First-principles data

Ti silicate Ti-O scission by HF with H3O⁺ (aqueous, cluster model Ti(OH)3-OSi(OH)3) (3 further explicit waters, etchant at 1 mol/L, its parts already together, a path on which the metal first binds the new group) was studied in LC-ωPBE-D3(BJ)/SMD//B3LYP-D4 (remark: this method missed its lab check; includes the metal's uptake of water; the metal may hold too few waters; forms with a further bridge, which can be much lower, were left out), where its relative Gibbs energy of the pre-reactive complex (25 °C, separated reactants as zero) equals -20.0 kJ mol⁻¹, its free energy of intermediate 1 (bond not yet cleaved, new ligand other than water bound to the metal) at 25 °C with respect to the separated reactants equals -59.1 kJ mol⁻¹, its ΔG(IM2) relative to isolated reactants (bond unbroken, new metal-bound group other than H₂O, T = 25 °C) equals -40.8 kJ mol⁻¹, its Gibbs energy ΔG of the Ti–O bond-breaking transition state TS3 at 25 °C referenced to infinitely separated reactants equals -28.6 kJ mol⁻¹ and its ΔG of the product complex vs. separated reactants (25 °C) equals -36.1 kJ mol⁻¹.

OH⁻ attack on a SiF3-OSiH3 cluster representing SiO2 with Si–O bond rupture in aqueous medium (6 further explicit waters, etchant at 1 mol/L, associative path) was studied in ωB97M-V/C-PCM//B3LYP-D4 (remark: this method missed its lab check), where its relative Gibbs energy of the pre-reactive complex (25 °C, separated reactants as zero) equals 32.8 kJ mol⁻¹, its free energy of intermediate 1 (adduct) at 25 °C with respect to the separated reactants equals -74.5 kJ mol⁻¹, its Gibbs energy at 25 °C of the second transition state, where the silicon–oxygen bond forms, referenced to infinitely separated reactants equals -46.0 kJ mol⁻¹, its G_rel of intermediate 2 (adduct, 25 °C, reference: reactants at infinite separation) equals -51.2 kJ mol⁻¹, its Gibbs free energy of the third intermediate (adduct) relative to the separated reactants at 25 °C equals -19.3 kJ mol⁻¹ and its relative Gibbs energy of intermediate 4 (adduct, 25 °C, separated reactants taken as zero) equals -33.8 kJ mol⁻¹.

the aqueous oxidation of the Si-Si bond of SiF3-SiH(SiH3)2 (a cluster model of silicon) by peracetic acid (3 further explicit waters, etchant at 1 mol/L, multistep oxidation) was studied in ωB97M-V/C-PCM//B3LYP-D4 (remark: this method missed its lab check), where its relative Gibbs energy of the pre-reactive complex (25 °C, separated reactants as zero) equals 29.2 kJ mol⁻¹, its ΔG at 25 °C from the separated reactants to the first transition state (Si–O bond formation with hydrogen transfer) equals 42.2 kJ mol⁻¹, its Gibbs free energy of the intermediate (adduct) relative to the separated reactants at 25 °C equals 39.2 kJ mol⁻¹, its ΔG_TS2 relative to the separated reactants, 2 Si-O bond formations with Si-Si and O-O scission, 25 °C equals 62.6 kJ mol⁻¹ and its ΔG of the product complex vs. separated reactants (25 °C) equals -496.3 kJ mol⁻¹.

Within ωB97M-V/SMD//B3LYP-D4, cleavage of the Si–C bond in Si(OH)3-CH3, a molecular model of low-k organosilicate glass, by the HF2⁻ ion in water (6 further explicit waters, etchant at 1 mol/L, associative path) (remark: this method missed its lab check) is found to have a relative Gibbs energy of the pre-reactive complex (25 °C, separated reactants as zero) of 12.7 kJ mol⁻¹, an activation free energy from the separated reactants to the first transition state (Si–F bond formation) at 25 °C of 70.2 kJ mol⁻¹, a Gibbs free energy of the intermediate (adduct) relative to the separated reactants at 25 °C of 45.2 kJ mol⁻¹, a G_rel(TS2) at 25 °C (Si–C bond rupture and H transfer, separated reactants = 0) of 149.1 kJ mol⁻¹ and a ΔG of the product complex vs. separated reactants (25 °C) of -90.4 kJ mol⁻¹.

Within ωB97M-V/SMD//B3LYP-D4, Si-N cleavage by aqueous HO2⁻ (O-O bond preserved) in a Si(CH3)3-NHSiH3 cluster representing SiCN (3 further explicit waters, etchant at 1 mol/L, direct path with no adduct) (remark: this method missed its lab check) is found to have a relative Gibbs energy of the pre-reactive complex (25 °C, separated reactants as zero) of 25.3 kJ mol⁻¹, a free-energy barrier from the separated reactants for Si–O bond formation and Si–N bond cleavage with hydrogen transfer at 25 °C of 81.7 kJ mol⁻¹ and a ΔG of the product complex vs. separated reactants (25 °C) of -6.2 kJ mol⁻¹.

the aqueous cleavage of the Si-O bond of Si(C6H5)(OH)2-OSiH3 (a cluster model of a low-k film or a silane's monolayer) by F⁻ (3 further explicit waters, etchant at 1 mol/L, associative path) was studied in ωB97M-V/C-PCM//B3LYP-D4 (remark: this method missed its lab check), where its relative Gibbs energy of the pre-reactive complex (25 °C, separated reactants as zero) equals 7.1 kJ mol⁻¹, its activation free energy from the separated reactants to the first transition state (Si–F bond formation) at 25 °C equals 34.8 kJ mol⁻¹, its Gibbs free energy of the intermediate (adduct) relative to the separated reactants at 25 °C equals 25.7 kJ mol⁻¹, its Gibbs energy at 25 °C of the second transition state, where the silicon–oxygen bond breaks, referenced to infinitely separated reactants equals 55.3 kJ mol⁻¹ and its ΔG of the product complex vs. separated reactants (25 °C) equals 25.6 kJ mol⁻¹.

cleavage of the Si–C bond in Si(OH)3-CH3, a molecular model of low-k organosilicate glass, by the OH⁻ ion in water (6 further explicit waters, etchant at 1 mol/L, associative path) was studied in LC-ωPBE-D3(BJ)/SMD//B3LYP-D4 (remark: this method missed its lab check), where its relative Gibbs energy of the pre-reactive complex (25 °C, separated reactants as zero) equals -9.3 kJ mol⁻¹, its ΔG at 25 °C from the separated reactants to the first transition state (Si–O bond formation with hydrogen transfer) equals 61.7 kJ mol⁻¹, its Gibbs free energy of the intermediate (adduct) relative to the separated reactants at 25 °C equals 37.4 kJ mol⁻¹, its G_rel(TS2) at 25 °C (Si–C bond rupture and H transfer, separated reactants = 0) equals 141.4 kJ mol⁻¹ and its ΔG of the product complex vs. separated reactants (25 °C) equals -94.9 kJ mol⁻¹.

aqueous PAA/HF oxidation of the Si-H bond, with Si(SiH3)F2-H as a cluster model of silicon (3 further explicit waters, etchant at 1 mol/L, its parts already together, multistep oxidation) was studied in PBE0-D3(BJ)/SMD//B3LYP-D4 (remark: this method missed its lab check), where its relative Gibbs energy of the pre-reactive complex (25 °C, separated reactants as zero) equals 23.9 kJ mol⁻¹, its Gibbs free energy of the intermediate (adduct) relative to the separated reactants at 25 °C equals 33.7 kJ mol⁻¹, its ΔG‡ of TS2 for H transfer with O–H formation, Si–H cleavage and O–O cleavage at 25 °C, measured from the separated reactants equals 58.4 kJ mol⁻¹ and its ΔG of the product complex vs. separated reactants (25 °C) equals -439.5 kJ mol⁻¹.

Within ωB97M-V/C-PCM//B3LYP-D4, wet-etch acid hydrolysis of the Si-C bond of SiF3-CH2OH by H3O⁺ in water (cluster model of a low-κ film as made or after plasma) (3 further explicit waters, etchant at 1 mol/L, associative path) (remark: this method missed its lab check; probably too high, as the hydronium must stay beside the bond) is found to have a relative Gibbs energy of the pre-reactive complex (25 °C, separated reactants as zero) of 39.6 kJ mol⁻¹, a ΔG(separated reactants → TS1) for Si-O formation with 2 H transfers at 25 °C of 79.1 kJ mol⁻¹, a Gibbs free energy of the intermediate (adduct) relative to the separated reactants at 25 °C of 59.7 kJ mol⁻¹, a Gibbs energy of TS II relative to the separated reactants, Si–O bond formation, Si–C bond cleavage and H transfer, 25 °C of 184.7 kJ mol⁻¹ and a ΔG of the product complex vs. separated reactants (25 °C) of -64.6 kJ mol⁻¹.

Within LC-ωPBE-D3(BJ)/SMD//B3LYP-D4, wet etching of the Si-N bond of SiF2-NH in ring cluster SiF2NH(SiH2NH) (silicon nitride model) by water (3 further explicit waters, in pure water, associative path) (remark: this method missed its lab check) is found to have a relative Gibbs energy of the pre-reactive complex (25 °C, separated reactants as zero) of 24.8 kJ mol⁻¹, an activation free energy from the separated reactants to the first transition state (Si–O bond formation) at 25 °C of 29.1 kJ mol⁻¹, a free energy of intermediate 1 (adduct) at 25 °C with respect to the separated reactants of 20.4 kJ mol⁻¹, a ΔG‡ of TS2 (3 H transfers) measured from the separated reactants at 25 °C of 22.1 kJ mol⁻¹, a G_rel of intermediate 2 (adduct, 25 °C, reference: reactants at infinite separation) of -71.4 kJ mol⁻¹ and a Gibbs energy ΔG of the Si–N bond-breaking transition state TS3 at 25 °C referenced to infinitely separated reactants of -69.2 kJ mol⁻¹.

Ge–H bond scission by OH⁻(aq) in the SiGe model cluster Ge(GeH3)(SiH3)2–H (3 further explicit waters, etchant at 1 mol/L, direct path with no adduct) was studied in r2SCAN-D4/SMD//B3LYP-D4 (remark: this method missed its lab check), where its relative Gibbs energy of the pre-reactive complex (25 °C, separated reactants as zero) equals 32.2 kJ mol⁻¹, its transition-state Gibbs energy with respect to the separated reactants at 25 °C (Ge-O bond forming, Ge-H bond breaking, hydrogen transfer) equals 121.1 kJ mol⁻¹ and its ΔG of the product complex vs. separated reactants (25 °C) equals 18.9 kJ mol⁻¹.

Within LC-ωPBE-D3(BJ)/SMD//B3LYP-D4, Si-H bond oxidation by HO2⁻ in water (Si cluster model Si(SiH3)3-H) (6 further explicit waters, etchant at 1 mol/L, one-step oxidation) (remark: this method missed its lab check) is found to have a relative Gibbs energy of the pre-reactive complex (25 °C, separated reactants as zero) of 15.7 kJ mol⁻¹, a transition-state free energy relative to infinitely separated reactants at 25 °C (Si–O and H–O bonds form as Si–H and O–O bonds break) of 131.9 kJ mol⁻¹ and a ΔG of the product complex vs. separated reactants (25 °C) of -395.4 kJ mol⁻¹.

OH⁻ attack on a MoO2(OH)-OMoO2OH cluster representing MoO3 with Mo–O bond rupture in aqueous medium (no further explicit waters, etchant at 1 mol/L, hydrolysis) was studied in ωB97M-V/SMD//B3LYP-D4 (remark: this method missed its lab check; includes the metal's uptake of water; the metal may hold too few waters; with so few waters the separated reactants lie too high, so the etchant seems too reactive; forms with a further bridge, which can be much lower, were left out), where its relative Gibbs energy of the pre-reactive complex (25 °C, separated reactants as zero) equals -138.2 kJ mol⁻¹, its transition-state Gibbs energy with respect to the separated reactants (Mo–O scission, 25 °C) equals -118.9 kJ mol⁻¹ and its ΔG of the product complex vs. separated reactants (25 °C) equals -119.1 kJ mol⁻¹.

HF2⁻ attack on Si(SiH3)3–Cl (molecular model of silicon after a halogen etch) in water with rupture of the Si–Cl bond (2 further explicit waters, etchant at 1 mol/L, associative path) was studied in ωB97M-V/C-PCM//B3LYP-D4 (remark: this method missed its lab check), where its relative Gibbs energy of the pre-reactive complex (25 °C, separated reactants as zero) equals 18.7 kJ mol⁻¹, its Gibbs free energy of the intermediate (adduct) relative to the separated reactants at 25 °C equals -18.6 kJ mol⁻¹ and its ΔG of the product complex vs. separated reactants (25 °C) equals -25.2 kJ mol⁻¹.

Within ωB97M-V/C-PCM//B3LYP-D4, the NH3-assisted aqueous hydrolysis of the Si-Si bond of SiHF-Si on a cage edge, in a ten-atom silicon cluster model capped with H mimicking a (100) face (3 further explicit waters, etchant at 1 mol/L, associative path) (remark: this method missed its lab check) is found to have a relative Gibbs energy of the pre-reactive complex (25 °C, separated reactants as zero) of 26.2 kJ mol⁻¹, a ΔG at 25 °C from the separated reactants to the first transition state (Si–O bond formation with hydrogen transfer) of 33.5 kJ mol⁻¹, a free energy of intermediate 1 (adduct) at 25 °C with respect to the separated reactants of 17.8 kJ mol⁻¹, a relative Gibbs energy ΔG of INT2 (bond cleaved, incoming group bound to the central atom, 25 °C, separated reactants as zero) of 22.8 kJ mol⁻¹, a Gibbs free energy of TS3 (H transfer) relative to the separated reactants at 25 °C of 29.3 kJ mol⁻¹ and a ΔG of the product complex vs. separated reactants (25 °C) of -56.6 kJ mol⁻¹.

the reaction Si(CH3)3-NHSiH3 + HF + HCl (aq, Si-N cleavage, SiCN cluster model) (3 further explicit waters, etchant at 1 mol/L, its parts already together, direct path with no adduct) was studied in ωB97M-V/SMD//B3LYP-D4 (remark: this method missed its lab check), where its relative Gibbs energy of the pre-reactive complex (25 °C, separated reactants as zero) equals -17.2 kJ mol⁻¹, its Gibbs energy of activation Δ‡G with respect to the separate reactants (Si-F forms as Si-N breaks, transfer of 2 H, T = 25 °C) equals 17.2 kJ mol⁻¹ and its ΔG of the product complex vs. separated reactants (25 °C) equals -65.6 kJ mol⁻¹.

Within PBE0-D3(BJ)/SMD//B3LYP-D4, the oxidation of the Si-Ge bond in the SiGe cluster model Si(OH)3-Ge(GeH3)3 by aqueous peracetic acid (3 further explicit waters, etchant at 1 mol/L, multistep oxidation) (remark: this method missed its lab check) is found to have a relative Gibbs energy of the pre-reactive complex (25 °C, separated reactants as zero) of 11.7 kJ mol⁻¹, a ΔG at 25 °C from the separated reactants to the first transition state (Si–O bond formation with hydrogen transfer) of 67.0 kJ mol⁻¹, a free energy of intermediate 1 (adduct) at 25 °C with respect to the separated reactants of 63.8 kJ mol⁻¹, a G_rel of intermediate 2 (adduct, 25 °C, reference: reactants at infinite separation) of 39.1 kJ mol⁻¹, a TS3 Gibbs energy relative to the separated reactants at 25 °C (Ge-O formation, Si-Ge rupture, O-O rupture, H transfer) of 57.4 kJ mol⁻¹ and a ΔG of the product complex vs. separated reactants (25 °C) of -433.7 kJ mol⁻¹.

OH⁻ attack on an YCl2(H2O)-OY(OH)2(H2O) cluster representing Y2O3 with Y–O bond rupture in aqueous medium (3 further explicit waters, etchant at 1 mol/L, hydrolysis) was studied in r2SCAN-D4/SMD//B3LYP-D4 (remark: this method missed its lab check; includes the metal's uptake of water; the metal may hold too few waters; forms with a further bridge, which can be much lower, were left out), where its relative Gibbs energy of the pre-reactive complex (25 °C, separated reactants as zero) equals -113.1 kJ mol⁻¹, its transition-state Gibbs energy with respect to the separated reactants (Y–O scission, 25 °C) equals -66.3 kJ mol⁻¹ and its ΔG of the product complex vs. separated reactants (25 °C) equals -88.9 kJ mol⁻¹.

the reaction Si(OSiH3)(OH)2-OH + HF + HCl (aq, Si-O cleavage, SiO2 cluster model) (3 further explicit waters, etchant at 1 mol/L, its parts already together, associative path) was studied in r2SCAN-D4/SMD//B3LYP-D4 (remark: this method missed its lab check), where its relative Gibbs energy of the pre-reactive complex (25 °C, separated reactants as zero) equals 9.9 kJ mol⁻¹, its ΔG(separated reactants → TS1) for Si-F formation with 3 H transfers at 25 °C equals 52.4 kJ mol⁻¹, its free energy of intermediate 1 (adduct) at 25 °C with respect to the separated reactants equals 19.8 kJ mol⁻¹, its G_rel of intermediate 2 (adduct, 25 °C, reference: reactants at infinite separation) equals 18.2 kJ mol⁻¹, its Gibbs energy at 25 °C of the second transition state, where the silicon–oxygen bond breaks, referenced to infinitely separated reactants equals 23.0 kJ mol⁻¹ and its ΔG of the product complex vs. separated reactants (25 °C) equals -13.1 kJ mol⁻¹.

Within PBE0-D3(BJ)/SMD//B3LYP-D4, aqueous Si-O scission with H3PO4 as the etching species (Si(OH)3-OSi(OH)2F cluster for SiO2) (3 further explicit waters, etchant at 1 mol/L, associative path) (remark: this method missed its lab check) is found to have a relative Gibbs energy of the pre-reactive complex (25 °C, separated reactants as zero) of -5.5 kJ mol⁻¹, a ΔG(separated reactants → TS1) for Si-O formation with 2 H transfers at 25 °C of 57.9 kJ mol⁻¹, a free energy of intermediate 1 (adduct) at 25 °C with respect to the separated reactants of 31.6 kJ mol⁻¹, a G_rel of intermediate 2 (adduct, 25 °C, reference: reactants at infinite separation) of 48.2 kJ mol⁻¹, a Gibbs free energy change from the isolated reactants to the third transition state (coupled Si-O cleavage and H transfer) at 25 °C of 64.5 kJ mol⁻¹ and a ΔG of the product complex vs. separated reactants (25 °C) of 9.2 kJ mol⁻¹.

Within r2SCAN-D4/SMD//B3LYP-D4, the aqueous oxidation of the Si-Si bond of Si(OH)3-SiH2PH2 (a cluster model of phosphorus-doped silicon) by H2O2 (3 further explicit waters, etchant at 1 mol/L, multistep oxidation) (remark: this method missed its lab check) is found to have a relative Gibbs energy of the pre-reactive complex (25 °C, separated reactants as zero) of 16.4 kJ mol⁻¹, a ΔG at 25 °C from the separated reactants to the first transition state (Si–O bond formation with hydrogen transfer) of 62.2 kJ mol⁻¹, a free energy of intermediate 1 (adduct) at 25 °C with respect to the separated reactants of 53.3 kJ mol⁻¹, a G_rel of intermediate 2 (adduct, 25 °C, reference: reactants at infinite separation) of 50.9 kJ mol⁻¹, a Gibbs energy of the third transition state relative to the separated reactants (Si-O forms, Si-Si breaks, O-O breaks and 2 H transfers, 25 °C) of 55.9 kJ/mol and a ΔG of the product complex vs. separated reactants (25 °C) of -528.5 kJ mol⁻¹.

Within PBE0-D3(BJ)/SMD//B3LYP-D4, the aqueous cleavage of the Si-Br bond of Si(SiH3)3-Br (a cluster model of silicon after a halogen's etch) by water (no further explicit waters, etchant at 1 mol/L, direct path with no adduct) (remark: this method missed its lab check) is found to have a relative Gibbs energy of the pre-reactive complex (25 °C, separated reactants as zero) of 19.5 kJ mol⁻¹ and a ΔG of the product complex vs. separated reactants (25 °C) of 45.3 kJ mol⁻¹.

the reaction Si(OSiH3)(OH)F-OSiH3 + HF + HCl (aq, Si-O cleavage, SiO2 cluster model) (3 further explicit waters, etchant at 1 mol/L, its parts already together, associative path) was studied in ωB97M-V/C-PCM//B3LYP-D4 (remark: this method missed its lab check), where its relative Gibbs energy of the pre-reactive complex (25 °C, separated reactants as zero) equals 25.4 kJ mol⁻¹, its ΔG at 25 °C from the separated reactants to the first transition state (Si–F bond formation with hydrogen transfer) equals 59.0 kJ mol⁻¹, its free energy of intermediate 1 (adduct) at 25 °C with respect to the separated reactants equals 53.2 kJ mol⁻¹, its G_rel of intermediate 2 (adduct, 25 °C, reference: reactants at infinite separation) equals 36.1 kJ mol⁻¹, its Gibbs energy ΔG of the Si–O bond-breaking transition state TS3 at 25 °C referenced to infinitely separated reactants equals 38.3 kJ mol⁻¹ and its ΔG of the product complex vs. separated reactants (25 °C) equals 12.2 kJ mol⁻¹.

hydrolysis of the Si–N bond in the silicon nitride cluster model Si(OH)3-NHSiH3 by water in aqueous solution (2 further explicit waters, in pure water, associative path) was studied in PBE0-D3(BJ)/SMD//B3LYP-D4 (remark: this method missed its lab check), where its relative Gibbs energy of the pre-reactive complex (25 °C, separated reactants as zero) equals 10.1 kJ mol⁻¹, its ΔG(separated reactants → TS1) for Si-O formation with 2 H transfers at 25 °C equals 85.3 kJ mol⁻¹, its Gibbs free energy of the intermediate (adduct) relative to the separated reactants at 25 °C equals 26.4 kJ mol⁻¹, its Gibbs energy at 25 °C of the second transition state, where the silicon–nitrogen bond breaks, referenced to infinitely separated reactants equals 31.2 kJ mol⁻¹ and its ΔG of the product complex vs. separated reactants (25 °C) equals -22.2 kJ mol⁻¹.

Within LC-ωPBE-D3(BJ)/SMD//B3LYP-D4, the aqueous cleavage of the Si-O bond of Si(OH)3-OH by water (helped by ethylenediamine) (3 further explicit waters, etchant at 1 mol/L, associative path) (remark: this method missed its lab check) is found to have a relative Gibbs energy of the pre-reactive complex (25 °C, separated reactants as zero) of -0.3 kJ mol⁻¹, a ΔG at 25 °C from the separated reactants to the first transition state (Si–O bond formation with hydrogen transfer) of 51.0 kJ mol⁻¹, a Gibbs free energy of the intermediate (adduct) relative to the separated reactants at 25 °C of 32.4 kJ mol⁻¹, a Gibbs free energy of TS2 (Si–O bond cleavage with 2 H transfers) relative to the separated reactants at 25 °C of 51.8 kJ mol⁻¹ and a ΔG of the product complex vs. separated reactants (25 °C) of -1.3 kJ mol⁻¹.

Within PBE0-D3(BJ)/SMD//B3LYP-D4, the cleavage of the In-O bond in In(OH)2(H2O)-OSi(OH)3 (a model cluster for In silicate) by aqueous H3PO4 (3 further explicit waters, etchant at 1 mol/L, a path on which the metal first binds the new group) (remark: this method missed its lab check; includes the metal's uptake of water; the metal may hold too few waters; forms with a further bridge, which can be much lower, were left out) is found to have a relative Gibbs energy of the pre-reactive complex (25 °C, separated reactants as zero) of -58.6 kJ mol⁻¹, an activation free energy from the separated reactants to the first transition state (In–O bond formation) at 25 °C of -37.4 kJ mol⁻¹, a free energy of intermediate 1 (bond not yet cleaved, new ligand other than water bound to the metal) at 25 °C with respect to the separated reactants of -86.9 kJ mol⁻¹, a ΔG‡ of TS2 (2 H transfers) measured from the separated reactants at 25 °C of -64.8 kJ mol⁻¹, a ΔG(IM2) relative to isolated reactants (bond unbroken, new metal-bound group other than H₂O, T = 25 °C) of -75.5 kJ mol⁻¹ and a Gibbs energy ΔG of the In–O bond-breaking transition state TS3 at 25 °C referenced to infinitely separated reactants of -34.0 kJ mol⁻¹.

Within LC-ωPBE-D3(BJ)/SMD//B3LYP-D4, the aqueous cleavage of the Si-N bond of Si(NH2)F2-NHSiH3 (a cluster model of silicon nitride) by the HO2⁻ anion with its O-O bond intact (3 further explicit waters, etchant at 1 mol/L, associative path) (remark: this method missed its lab check) is found to have a relative Gibbs energy of the pre-reactive complex (25 °C, separated reactants as zero) of 14.3 kJ mol⁻¹, an activation free energy from the separated reactants to the first transition state (Si–O bond formation) at 25 °C of 34.8 kJ mol⁻¹, a free energy of intermediate 1 (adduct) at 25 °C with respect to the separated reactants of -20.0 kJ mol⁻¹, a Gibbs free energy of the second transition state (H transfer) relative to the separated reactants at 25 °C of -4.8 kJ mol⁻¹, a G_rel of intermediate 2 (adduct, 25 °C, reference: reactants at infinite separation) of -13.2 kJ mol⁻¹ and a ΔG of TS3 vs. separated reactants (Si-O bond forming, 2 H transfers, 25 °C) of 8.9 kJ mol⁻¹.

the aqueous cleavage of the Mo-O bond of MoO2(OH)-OMoO2OH (a cluster model of MoO3) by F⁻ (no further explicit waters, etchant at 1 mol/L, a path on which the metal first binds the new group) was studied in LC-ωPBE-D3(BJ)/SMD//B3LYP-D4 (remark: this method missed its lab check; includes the metal's uptake of water; the metal may hold too few waters; with so few waters the separated reactants lie too high, so the etchant seems too reactive; forms with a further bridge, which can be much lower, were left out), where its relative Gibbs energy of the pre-reactive complex (25 °C, separated reactants as zero) equals -80.6 kJ mol⁻¹, its ΔG at 25 °C from the separated reactants to the first transition state (Mo–F bond formation with hydrogen transfer) equals -66.4 kJ mol⁻¹, its relative Gibbs energy ΔG of the intermediate (bond uncleaved, incoming non-water group bound to the metal, 25 °C, separated reactants as zero) equals -94.5 kJ mol⁻¹ and its ΔG of the product complex vs. separated reactants (25 °C) equals -85.8 kJ mol⁻¹.

Within ωB97M-V/SMD//B3LYP-D4, the reaction in which H3PO4 cleaves the Hf–N bond of HfF3-NHHf(OH)3, a model fragment of an oxidised hafnium nitride surface, in an aqueous medium (3 further explicit waters, etchant at 1 mol/L, a path on which the metal first binds the new group) (remark: this method missed its lab check; includes the metal's uptake of water; the metal may hold too few waters; forms with a further bridge, which can be much lower, were left out) is found to have a relative Gibbs energy of the pre-reactive complex (25 °C, separated reactants as zero) of -184.9 kJ mol⁻¹, an activation free energy from the separated reactants to the first transition state (Hf–O bond formation) at 25 °C of -168.5 kJ mol⁻¹, a relative Gibbs energy ΔG of the intermediate (bond uncleaved, incoming non-water group bound to the metal, 25 °C, separated reactants as zero) of -241.7 kJ mol⁻¹, a Gibbs energy at 25 °C of the second transition state, where the hafnium–nitrogen bond breaks, referenced to infinitely separated reactants of -174.3 kJ mol⁻¹ and a ΔG of the product complex vs. separated reactants (25 °C) of -281.3 kJ mol⁻¹.

aqueous Si-Ge scission with HF as the etching species (Si(GeH3)(OH)F-GeH3 cluster for SiGe) (3 further explicit waters, etchant at 1 mol/L, associative path) was studied in PBE0-D3(BJ)/SMD//B3LYP-D4 (remark: this method missed its lab check), where its relative Gibbs energy of the pre-reactive complex (25 °C, separated reactants as zero) equals 13.7 kJ mol⁻¹, its ΔG(separated reactants → TS1) for Si-F formation with 2 H transfers at 25 °C equals 40.2 kJ mol⁻¹, its free energy of intermediate 1 (adduct) at 25 °C with respect to the separated reactants equals 27.9 kJ mol⁻¹, its Gibbs energy at 25 °C of the second transition state, where the silicon–germanium bond breaks, referenced to infinitely separated reactants equals 64.3 kJ mol⁻¹, its relative Gibbs energy ΔG of INT2 (bond cleaved, incoming group bound to the central atom, 25 °C, separated reactants as zero) equals 42.7 kJ mol⁻¹ and its ΔG of the product complex vs. separated reactants (25 °C) equals -77.3 kJ mol⁻¹.

Within ωB97M-V/SMD//B3LYP-D4, the aqueous cleavage of the Al-N bond of AlF2(H2O)-NHAl(OH)2(H2O) (a cluster model of AlN) by HF2⁻ (3 further explicit waters, etchant at 1 mol/L, a path on which the metal first binds the new group) (remark: this method missed its lab check; includes the metal's uptake of water; the metal may hold too few waters; forms with a further bridge, which can be much lower, were left out) is found to have a relative Gibbs energy of the pre-reactive complex (25 °C, separated reactants as zero) of -11.2 kJ mol⁻¹, an activation free energy from the separated reactants to the first transition state (Al–F bond formation) at 25 °C of 3.7 kJ mol⁻¹, a free energy of intermediate 1 (bond not yet cleaved, new ligand other than water bound to the metal) at 25 °C with respect to the separated reactants of -35.7 kJ mol⁻¹, a Gibbs energy at 25 °C of the second transition state, where the aluminum–fluorine bond forms, referenced to infinitely separated reactants of -17.0 kJ mol⁻¹, a ΔG(IM2) relative to isolated reactants (bond unbroken, new metal-bound group other than H₂O, T = 25 °C) of -57.3 kJ mol⁻¹ and a Gibbs energy ΔG of the Al–N bond-breaking transition state TS3 at 25 °C referenced to infinitely separated reactants of -21.9 kJ mol⁻¹.

Within ωB97M-V/SMD//B3LYP-D4, the aqueous cleavage of the Si-O bond of Si-OH at a corner of the cube Si8O12, whose other corners bear H (a cluster model of SiO2) by OH⁻ (3 further explicit waters, etchant at 1 mol/L, associative path) (remark: this method missed its lab check) is found to have a relative Gibbs energy of the pre-reactive complex (25 °C, separated reactants as zero) of -19.2 kJ mol⁻¹, a ΔG at 25 °C from the separated reactants to the first transition state (Si–O bond formation with hydrogen transfer) of 46.1 kJ mol⁻¹, a Gibbs free energy of the intermediate (adduct) relative to the separated reactants at 25 °C of 5.5 kJ mol⁻¹, a Gibbs free energy ΔG at 25 °C of the second transition state, in which the Si–O bond breaks and H is transferred, referenced to infinitely separated reactants of 45.7 kJ mol⁻¹ and a ΔG of the product complex vs. separated reactants (25 °C) of -19.0 kJ mol⁻¹.